First-principles data

| Compound | Space group | Functional | Theoretical E_gap [eV] |
|---|---|---|---|
| Al3InO8Sn | Cm | r2SCAN | 3.65 |
| AgNaRb2Se4Ti | C222 | HISS | 2.65 |